Computed values

Task: estimate the r²SCAN+U and HSE06 result for Na2Co(SeO4)2·2H2O in P-1.
Answer: strongest IR peak position 3407 1/cm, intensity of the strongest IR band 4546 km/mol, ΣI_IR 14580 km/mol and max. polar LO freq. 3471 1/cm

Task: estimate the GGA-PBEsol result for MnCoSi in P-62m.
Answer: ρ_a(300 K) 68 μΩ·cm and ρ_c(300 K) 39 μΩ·cm

Q: What does r²SCAN+SOC give for LaInS3 in Pnma (remark: The undoped crystal's own electrons and holes change the coefficient by 10 μV/K or more up to 10¹⁸ per cm³ at 900 K, and the second set's often at heavier doping and lower temperature too. Those values hang on the gap, and on giving electrons and holes the same relaxation time. r2SCAN usually makes a gap too narrow. HSE06 gives these bands a gap of 1.79 eV)?
A: The σ_a/τ (undoped, 900 K) is 0.0028 ×10¹⁸ per Ω m s, the b-axis electrical conductivity per relaxation time σ/τ of the undoped material at 900 K is 0.0062 ×10¹⁸ per Ω m s and the intrinsic c-axis conductivity normalised by the relaxation time τ at 900 K is 0.0013 ×10¹⁸ per Ω m s.

Task: estimate the r²SCAN result for CuAlTeS in I212121.
Answer: maximum squared thickness-shear coupling factor 0.0 %, max. e31,f (clamped film) 0.04 C/m2 and largest piezoelectric energy harvesting (PEH) figure of merit 0.02 GPa

Q: What does r²SCAN and r²SCAN+rVV10 give for Cd2TeS in P-4m2 (remark: signs depend on the cell's orientation)?
A: The electronic contribution to the Pockels coefficient r51 is -2.73 pm/V and the electronic contribution to the Pockels coefficient r13 is -2.70 pm/V.

Task: estimate the r²SCAN result for SrWN3 in P1.
Answer: constant-volume specific heat (Cv, 298 K) 0.295 kJ/(kg K)

Q: What does r²SCAN give for Al4SnS7 in Pc?
A: The vibrational free energy at 50 K is 49 meV atom⁻¹, the vibrational free energy at 100 K is 46 meV atom⁻¹, the vibrational free energy at 200 K is 32 meV atom⁻¹, the vibrational free energy at 298 K is 9 meV atom⁻¹, the vibrational free energy at 600 K is -100 meV atom⁻¹ and the vibrational free energy at 1000 K is -302 meV atom⁻¹.

Q: What does r²SCAN+SOC give for chalcopyrite CdSiAs2 in I-42d?
A: The intrinsic thermopower at 600 K with a scattering rate proportional to the density of states is -878 μV/K and the intrinsic thermopower at 900 K with a scattering rate proportional to the density of states is -583 μV/K.

Task: estimate the r²SCAN+rVV10 result for MgGaAlTe4 in I-4.
Answer: single-axis rms displacement u_rms (Mg, 298 K) 0.132 angstrom, single-axis rms displacement u_rms (Ga, 298 K) 0.123 angstrom, single-axis rms displacement u_rms (Al, 298 K) 0.115 angstrom and single-axis rms displacement u_rms (Te, 298 K) 0.118 angstrom

Task: estimate the r²SCAN result for MgZn2O3 in Cc.
Answer: maximum phonon frequency 637 1/cm, highest longitudinal-optic mode frequency at the Brillouin zone centre 637 1/cm, average phonon frequency 348 1/cm, Debye temperature from the mean lattice vibrational frequency 668 K, max. phononic bandgap width 36 1/cm and vibrational energy at 0 K 64.7 meV atom⁻¹

Q: What does r²SCAN+rVV10 and r²SCAN give for InSe3 in P1 (remark: signs depend on the cell's orientation)?
A: The e21 component of the piezoelectric stress tensor is -0.05 C/m2, the e22 component of the piezoelectric stress tensor is -0.17 C/m2, the e23 component of the piezoelectric stress tensor is -0.44 C/m2, the e24 component of the piezoelectric stress tensor is 0.08 C/m2, the e25 component of the piezoelectric stress tensor is -0.01 C/m2 and the e26 component of the piezoelectric stress tensor is -0.09 C/m2.

Q: What does HSE06+SOC give for Ba3Bi2Te2S4 in R-3m?
A: The intrinsic σ/τ at 300 K is 0.0024 ×10¹⁸ per Ω m s, the intrinsic σ/τ at 600 K is 0.12 ×10¹⁸ per Ω m s and the intrinsic σ/τ at 900 K is 0.51 ×10¹⁸ per Ω m s.